First-principles data

Formula  Case  Theory  Remark  Result
an isolated pair of neutral Be and Ru atoms  lowest electronic state found, head-on collision, by centre-of-mass energy  scalar-relativistic MP2  not checked against measurements  apsis of the collision at 1000 eV 0.3545 Å; apsis of the collision at 3000 eV 0.2156 Å
Ga–Ir pair (neutral atoms, isolated)  lowest electronic state found, head-on collision, vs. center-of-mass energy  scalar-relativistic MP2  not checked against measurements; lacks spin-orbit coupling, which matters here  apsis of the collision at 1 eV 1.754 Å; apsis of the collision at 3 eV 1.690 Å; apsis of the collision at 10 eV 1.553 Å; apsis of the collision at 30 eV 1.366 Å; apsis of the collision at 100 eV 1.121 Å
P–Se pair (neutral atoms, isolated)  lowest electronic state found, head-on collision, vs. center-of-mass energy  scalar-relativistic ωB97M-V  not checked against measurements  apsis of the collision at 1 eV 1.609 Å; apsis of the collision at 3 eV 1.553 Å; apsis of the collision at 10 eV 1.429 Å; apsis of the collision at 30 eV 1.244 Å; apsis of the collision at 100 eV 0.973 Å; apsis of the collision at 300 eV 0.722 Å
system of two uncharged Cs atoms in free space  lowest electronic state found, head-on collision, vs. center-of-mass energy  scalar-relativistic LDA  not checked against measurements  apsis of the collision at 1000 eV 0.754 Å; apsis of the collision at 3000 eV 0.539 Å
B–Ga pair (neutral atoms, isolated)  lowest electronic state found, head-on collision, vs. center-of-mass energy  scalar-relativistic LDA  not checked against measurements  apsis of the collision at 1000 eV 0.3317 Å; apsis of the collision at 3000 eV 0.2028 Å
Zn–Re pair (neutral atoms, isolated)  lowest electronic state found, head-on collision, vs. center-of-mass energy  scalar-relativistic CCSD(T)  not checked against measurements; lacks spin-orbit coupling, which matters here  apsis of the collision at 1 eV 2.277 Å; apsis of the collision at 3 eV 1.991 Å; apsis of the collision at 10 eV 1.672 Å; apsis of the collision at 100 eV 1.111 Å
Cu–Sr pair (neutral atoms, isolated)  lowest electronic state found, head-on collision, vs. center-of-mass energy  scalar-relativistic ωB97M-V  not checked against measurements  apsis of the collision at 1 eV 2.038 Å; apsis of the collision at 3 eV 1.845 Å; apsis of the collision at 10 eV 1.564 Å; apsis of the collision at 30 eV 1.303 Å; apsis of the collision at 100 eV 1.030 Å; apsis of the collision at 300 eV 0.807 Å
B–Cs pair (neutral atoms, isolated)  lowest electronic state found, head-on collision, vs. center-of-mass energy  scalar-relativistic PBE0  not checked against measurements  apsis of the collision at 3000 eV 0.260 Å
an isolated pair of neutral K and V atoms  lowest electronic state found, head-on collision, by centre-of-mass energy  scalar-relativistic CCSD(T)  not checked against measurements  apsis of the collision at 10 eV 1.535 Å; apsis of the collision at 30 eV 1.251 Å; apsis of the collision at 100 eV 0.944 Å; apsis of the collision at 300 eV 0.710 Å; apsis of the collision at 1000 eV 0.4813 Å; apsis of the collision at 3000 eV 0.3197 Å
system of two uncharged Rh atoms in free space  lowest electronic state found, head-on collision, vs. center-of-mass energy  scalar-relativistic LDA  not checked against measurements  apsis of the collision at 1 eV 1.668 Å; apsis of the collision at 3 eV 1.622 Å; apsis of the collision at 10 eV 1.513 Å; apsis of the collision at 30 eV 1.350 Å; apsis of the collision at 100 eV 1.124 Å; apsis of the collision at 300 eV 0.910 Å
Li–Ni pair (neutral atoms, isolated)  lowest electronic state found, head-on collision, vs. center-of-mass energy  scalar-relativistic LDA  not checked against measurements  apsis of the collision at 1 eV 1.319 Å; apsis of the collision at 3 eV 1.184 Å; apsis of the collision at 10 eV 0.993 Å; apsis of the collision at 30 eV 0.808 Å; apsis of the collision at 100 eV 0.601 Å; apsis of the collision at 300 eV 0.4164 Å
an isolated pair of neutral Li atoms  lowest electronic state found, head-on collision, by centre-of-mass energy  scalar-relativistic CCSD(T)  not checked against measurements; less sure, as one determinant describes the pair poorly  apsis of the collision at 3 eV 1.247 Å; apsis of the collision at 10 eV 0.842 Å
Al–Te pair (neutral atoms, isolated)  lowest electronic state found, head-on collision, vs. center-of-mass energy  scalar-relativistic PBE0  not checked against measurements  apsis of the collision at 1000 eV 0.545 Å; apsis of the collision at 3000 eV 0.3665 Å
Xe–Cs pair (neutral atoms, isolated)  lowest electronic state found, head-on collision, vs. center-of-mass energy  scalar-relativistic LDA  not checked against measurements  apsis of the collision at 1000 eV 0.753 Å; apsis of the collision at 3000 eV 0.539 Å
an isolated pair of neutral Ne and Cu atoms  lowest electronic state found, head-on collision, by centre-of-mass energy  scalar-relativistic r2SCAN  not checked against measurements  apsis of the collision at 1 eV 1.775 Å; apsis of the collision at 3 eV 1.526 Å; apsis of the collision at 10 eV 1.282 Å; apsis of the collision at 30 eV 1.070 Å; apsis of the collision at 100 eV 0.833 Å; apsis of the collision at 300 eV 0.609 Å
O–I pair (neutral atoms, isolated)  lowest electronic state found, head-on collision, vs. center-of-mass energy  scalar-relativistic r2SCAN  not checked against measurements  apsis of the collision at 1 eV 1.499 Å; apsis of the collision at 3 eV 1.441 Å; apsis of the collision at 10 eV 1.318 Å; apsis of the collision at 30 eV 1.154 Å; apsis of the collision at 100 eV 0.931 Å; apsis of the collision at 300 eV 0.694 Å
an isolated pair of neutral N and Cr atoms  lowest electronic state found, head-on collision, by centre-of-mass energy  scalar-relativistic MP2  not checked against measurements  apsis of the collision at 1000 eV 0.3499 Å; apsis of the collision at 3000 eV 0.2165 Å
Ti–Cr pair (neutral atoms, isolated)  lowest electronic state found, head-on collision, vs. center-of-mass energy  scalar-relativistic CCSD(T)  not checked against measurements; less sure, as one determinant describes the pair poorly  apsis of the collision at 1 eV 1.541 Å; apsis of the collision at 3 eV 1.434 Å
Sr–Sb pair (neutral atoms, isolated)  lowest electronic state found, head-on collision, vs. center-of-mass energy  scalar-relativistic PBE0  not checked against measurements  apsis of the collision at 1 eV 2.321 Å; apsis of the collision at 3 eV 2.136 Å; apsis of the collision at 10 eV 1.857 Å; apsis of the collision at 30 eV 1.558 Å; apsis of the collision at 100 eV 1.231 Å; apsis of the collision at 300 eV 0.948 Å
C–Zr pair (neutral atoms, isolated)  lowest electronic state found, head-on collision, vs. center-of-mass energy  scalar-relativistic CCSD(T)  not checked against measurements; less sure, as one determinant describes the pair poorly  apsis of the collision at 100 eV 0.814 Å
Ga–In pair (neutral atoms, isolated)  lowest electronic state found, head-on collision, vs. center-of-mass energy  scalar-relativistic LDA  not checked against measurements  apsis of the collision at 1000 eV 0.633 Å; apsis of the collision at 3000 eV 0.4565 Å